Formula	Case	Theory	Remark	Result
the gas-phase reaction HCl + Si(CH3)(OSiH3)3 → CH4 + SiCl(OSiH3)3	second reactant: a molecular model of a methyl; surface modeled: a low-k organosilicate	PW6B95-D3(BJ)//ωB97X-D3(BJ)	not checked against measurements	singlet TS enthalpy relative to isolated reactants (T = 298 K) 148.4 kJ/mol
the gas-phase reaction Si(OtBu)4 + HF → SiF(OtBu)3 + tBuOH	-	ωB97M(2)//PBE0-D3(BJ)	not checked against measurements; the barrier from the reactants' complex may be much higher	enthalpy of activation at 298 K (one step, relative to separated reactants) 80.5 kJ/mol
gas-phase reaction Mo(iPrCp)2H2 + NH3 → Mo(iPrCp)2H(NH2) + H2	-	ωB97M-V//PBE0-D3(BJ)	not checked against measurements; the barrier from the reactants' complex may be much higher	enthalpy of activation at 298 K (one step, relative to separated reactants) 273.7 kJ/mol; one-step Gibbs free energy barrier at 298 K and 1 bar relative to the separated reactants 318 kJ/mol; one-step Gibbs free energy barrier at 500 K and 1 bar relative to the separated reactants 349 kJ/mol; one-step Gibbs free energy barrier at 700 K and 1 bar relative to the separated reactants 379 kJ/mol
gas-phase reaction Ru(allyl)2(cod) + NH3 → Ru(allyl)(NH2)(cod) + propene	cod: 1,5-cyclooctadiene	r2SCAN-D4//PBE0-D3(BJ)	not checked against measurements; the barrier from the reactants' complex may be much higher	enthalpy of activation at 298 K (one step, relative to separated reactants) 139.0 kJ/mol
gas-phase reaction MoOF4 + Si(NH2)(OSiH3)3 → MoO(NHSi(OSiH3)3)F3 + HF	second reactant: a molecular model of an amino group on oxide; surface modeled: silicon oxynitride	ωB97M-V//ωB97X-D3(BJ)	not checked against measurements	singlet TS enthalpy relative to isolated reactants (T = 298 K) 19.4 kJ/mol
gas-phase reaction Ta(N(CH3)2)5 → TaH(N(CH3)2)4 + CH3NCH2	-	ωB97M-V//PBE0-D3(BJ)	this method missed its lab check on main-group barriers; the saddle lies below the separated products	activation enthalpy of an individual reaction step at 298 K 152.0 kJ/mol
homogeneous gas-phase silylation step SiH₂Cl₂ + SiH₄ → SiH₃SiHCl₂ + H₂	-	PW6B95-D3(BJ)//ωB97X-D3(BJ)	not checked against measurements	singlet TS enthalpy relative to isolated reactants (T = 298 K) 262.5 kJ/mol
gas-phase reaction WCl5 + Si(OH)(OSiH3)3 → W(OSi(OSiH3)3)Cl4 + HCl	second reactant: a molecular model of a lone silanol; surface modeled: silica	PBE0-D3(BJ)//ωB97X-D3(BJ)	not checked against measurements; strong spin-orbit coupling is left out	activation enthalpy at 298 K relative to the separated reactants on the doublet surface -22.3 kJ/mol
the gas-phase reaction Al(C2H5)I2 → AlHI2 + C2H4	-	ωB97M(2)//PBE0-D3(BJ)	the same calculation in ωB97M-V missed its lab check on main-group barriers	activation enthalpy of an individual reaction step at 298 K 151.3 kJ/mol
gas-phase silylation Cu(acac)2 + SiH4 → Cu(SiH3)(acac) + Hacac	Hacac: acetylacetone (enol), acac: acetylacetonate	ωB97M-V//ωB97X-D3(BJ)	not checked against measurements	activation enthalpy at 298 K relative to the separated reactants on the doublet surface 152.0 kJ/mol
gas-phase reaction Hf(MeCp)2(CH3)2 + Si(OH)2(OSiH3)2 → Hf(OSi(OH)(OSiH3)2)(MeCp)(CH3)2 + MeCpH	second reactant: a molecular model of a geminal silanol; surface modeled: silica; MeCpH: 1-methylcyclopentadiene	r2SCAN-D4//ωB97X-D3(BJ)	not checked against measurements; part of the path wasn't followed, so the barrier may be higher	singlet TS enthalpy relative to isolated reactants (T = 298 K) 31.3 kJ/mol
the gas-phase protolysis MoF6 + H2O2 → Mo(OOH)F5 + HF	-	PW6B95-D3(BJ)//ωB97X-D3(BJ)	the same calculation in ωB97M-V missed its lab check on activation energies	singlet TS enthalpy relative to isolated reactants (T = 298 K) 49.0 kJ/mol
gas-phase oxygen transfer MoO2(acac)2 + CO → MoO(acac)2 + CO2	acac: acetylacetonate	ωB97M-V//ωB97X-D3(BJ)	this method missed its lab check on activation energies; spin-contaminated	singlet TS enthalpy relative to isolated reactants (T = 298 K) 131.6 kJ/mol
gas-phase reaction GaCl2(OtBu) → GaCl2(OH) + Me2C=CH2	-	PBE0-D3(BJ)	not checked against measurements	single-step barrier height in enthalpy at 298 K 217.2 kJ/mol; Δ‡S (one step, 298 K, 1 bar) 20 J/(mol K)
the gas-phase reaction GeMe3(OEt) → GeHMe3 + MeCHO	-	r2SCAN-D4//PBE0-D3(BJ)	not checked against measurements	single-step barrier height in enthalpy at 298 K 238.6 kJ/mol
addition reaction OsO₄ + SiH₄ → OsO₂(SiH₃O)(OH) in the gas phase	-	PBE0-D3(BJ)//ωB97X-D3(BJ)	not checked against measurements	singlet TS enthalpy relative to isolated reactants (T = 298 K) 55.8 kJ/mol
gas-phase reaction Si(NHiPr)(NMe2)3 → SiH(NMe2)3 + HN=CMe2	-	ωB97M-V//PBE0-D3(BJ)	not checked against measurements	single-step barrier height in enthalpy at 298 K 304.6 kJ/mol; activation Gibbs energy ΔG‡ at 298 K and 1 bar for a single step 309 kJ/mol; activation Gibbs energy ΔG‡ at 500 K and 1 bar for a single step 311 kJ/mol; activation Gibbs energy ΔG‡ at 700 K and 1 bar for a single step 314 kJ/mol
abstraction reaction WCl₆ + H → WCl₅ + HCl in the gas phase	-	PW6B95-D3(BJ)//ωB97X-D3(BJ)	the same calculation in ωB97M-V missed its lab check on activation energies; a lower saddle may exist; strong spin-orbit coupling is left out	activation enthalpy at 298 K relative to the separated reactants on the doublet surface -3.9 kJ/mol
the gas-phase silylation MoO2Cl2 + SiH2Cl2 → MoO2(SiHCl2)Cl + HCl	-	PW6B95-D3(BJ)//ωB97X-D3(BJ)	not checked against measurements	singlet TS enthalpy relative to isolated reactants (T = 298 K) 161.8 kJ/mol
gas-phase reaction Al(EtCp)(CH3)2 → AlH(CH3)2 + cyclo[C(CHCH3)CHCHCHCH]	-	RPBE//PBE0-D3(BJ)	the same calculation in ωB97M-V missed its lab check on main-group barriers; a bond opens before this saddle, over an unknown barrier	activation enthalpy of an individual reaction step at 298 K 138.4 kJ/mol
gas-phase reaction V(NMe2)4 + HF → VF(NMe2)3 + HNMe2	-	r2SCAN-D4//PBE0-D3(BJ)	not checked against measurements; the reactants first form a complex; the barrier from the reactants' complex may be much higher	enthalpy of activation at 298 K (one step, relative to separated reactants) -46.9 kJ/mol
the gas-phase protolysis GeH4 + HCl → GeH3Cl + H2	-	ωB97M-V//ωB97X-D3(BJ)	this method missed its lab check on activation energies	singlet TS enthalpy relative to isolated reactants (T = 298 K) 169.0 kJ/mol
protolytic elimination of HF from IrF₆ + N₂H₄ to form Ir(NH₂NH)F₅ in the gas phase	-	PW6B95-D3(BJ)//ωB97X-D3(BJ)	the same calculation in ωB97M-V missed its lab check on activation energies; strong spin-orbit coupling is left out	transition-state enthalpy relative to the free reactants at 298 K for the quartet pathway -49.5 kJ/mol
gas-phase reaction SiCl3OCH(CH2N(CH3)2)(CH3) → CH3N(CH3)CH2CHCH2 + SiCl3OH	-	r2SCAN-D4//PBE0-D3(BJ)	the same calculation in ωB97M-V missed its lab check on main-group barriers	activation enthalpy of an individual reaction step at 298 K 206.9 kJ/mol